compound	symmetry	system	functional	remark	result
α-cristobalite SiO2(101) with 4.9 Si-H per nm²	-	etch step (*O)3SiH + HF(g) + HF(g) → (*O)3SiF + HF(g) + H2(g) (HF replacing H, with a second HF as the proton's relay), 1.63 nm² cell	r2SCAN+rVV10	-	zero-point energy term ΔZPE in the reaction barrier from the adsorbed state -0.11 eV; ΔZPE (separated reactants → TS) 0.04 eV; zero-point vibrational energy (ZPVE) correction to the coadsorption energy of the two unreacted molecules 0.16 eV; zero-point contribution to ΔE$_{rxn}$ from separated reactants to separated products -0.14 eV
N(ads) on bare MgO(100), atomic adsorption	-	coverage 0.71 per nm²	r2SCAN+rVV10	not checked against measurements	E$_{ad}$ (negative values indicate attraction to the surface) -0.93 eV; adsorption energy E$_{ads}$, with ½ E(N$_2$) as the adsorbate reference 3.86 eV
gaseous N,N'-di-tert-butylacetamidine (HtBu-amd)	-	C atom (bonded to 3 H and C; C-C 1.53 Å; the 2nd highest in binding energy of 3 such; one of 3 alike), isolated molecule	RPBE ΔSCF on r2SCAN+rVV10 geometries	-	carbon 1s ionisation energy referred to the vacuum level and calibrated against one measured line 289.86 eV; carbon 1s core-electron binding energy shift (ΔCEBE) from C bonded to 4 H in gaseous CH$_4$ -0.98 eV
gas-phase dissociation SiH3(vinyl) → SiH3 + C2H3	-	-	ωB97M-V//ωB97X-D3(BJ)	not checked against measurements	D_0 4.13 eV
amorphous indium gallium zinc oxide with an atomic ratio of In:Ga:Zn = 2:1:1	-	O atom (bonded to 3 In; 3.56 Å from the defect) at an O vacancy holding one H (charge -1; as H on metal; the missing O was bonded to 2 In and 2 Zn; nearest metals Zn at 1.5 Å, In at 2.1 Å, In at 2.2 Å, Zn at 2.4 Å and In at 3.4 Å)	HSE06 on r2SCAN geometries	such values missed their lab check; a learned potential made the glass; it may ionize in a larger cell; metals trap two of the electrons, and in HSE06 such forms are almost never as stable as charge +1	C_Q(¹⁷O) 3.43 MHz
transition state of the gas-phase reaction CH3C(O)OH + SiH(NH2)3 → H2 + Si(NH2)3(OC(O)(CH3))	-	singlet path; second reactant: a molecular model of a hydride on nitride; surface modeled: silicon nitride	ωB97X-D3(BJ)	-	d(Si–O) of the forming bond 1.94 Å; Mayer bond order of the incipient Si···O bond 0.56
amorphous In-Ga-Zn oxide (In:Ga:Zn = 2:1:2)	-	O atom (bonded to 2 In and 1 Zn; 3.39 Å from the defect) at interstitial H (charge +1; as a hydroxyl; nearest metals In at 2.6 Å, In at 2.7 Å, Zn at 2.7 Å, Zn at 2.8 Å and Zn at 3.0 Å)	HSE06 on r2SCAN geometries	such values missed their lab check; a learned potential made the glass	C_Q(¹⁷O) 4.87 MHz
the reaction SiI2CH3* → CH3* + SiI2* on Si-terminated TaSi2(10-12)	-	-	rev-vdW-DF2	this method missed its lab check	activation barrier relative to the adsorbed reactant 1.07 eV
zinc-blende SiGe	F-43m	interstitial Co, an ordered alloy, net spin 2 μB at charge +1 and 3 μB at charge 0	DD-r2SCAN	-	ΔQ in the one-dimensional configuration coordinate diagram (+1/0) 0.35 amu^½ Å; maximum atomic displacement between charge states +1 and 0 0.02 Å
CH$_3$CH(CH$_2$)CH$_3$ ligand loss from Al(CH$_3$CH(CH$_2$)CH$_3$)Cl* to give AlCl* and CH$_3$CH(CH$_2$)CH$_3$* on the Al-terminated (110) surface of Al$_3$Ti	-	-	rev-vdW-DF2	-	Al-C separation at the saddle point for the dissociating bond 2.56 Å; absolute value of the transition-state imaginary frequency, frozen slab 42 cm⁻¹; q$_{ads}$(TS), net Bader charge -0.87 e; zero-point energy contribution to the forward activation barrier -0.01 eV
bare W(110)	-	methoxo(methyl)bis(methylcyclopentadienyl)hafnium adsorbed on a full inhibitor layer of acetylacetone (enol) (bound by Hacac → C5H7O2* + ½ H2; 2.7 per nm²), 1.48 nm² cell	r2SCAN+rVV10	-	closest-contact distance r$_{min}$ from adsorbate H to inhibitor H 2.06 Å; vertical distance of the precursor's Hf above the undisturbed layer's highest heavy atom 3.5 Å; net molecular charge in the adsorbed state (Bader partitioning) 0.00 e
rocksalt lanthanum monosulfide	Fm$\bar{3}$m	r2SCAN structure	HSE06 + Boltzmann transport with a constant mean free path	not checked against measurements; without dispersion, so weakly bound layers or chains may lie too far apart	orbital MR (B ⊥ I, Bλ = 100 T nm, three-axis average) 0.12 %; orbital MR (B ⊥ I, Bλ = 1000 T nm, three-axis average) 3.5 %; orbital Δρ$_∥$/ρ$_0$ averaged over three axes at Bℓ = 100 T·nm 0.089 %; orbital Δρ$_∥$/ρ$_0$ averaged over three axes at Bℓ = 1000 T·nm 1.3 %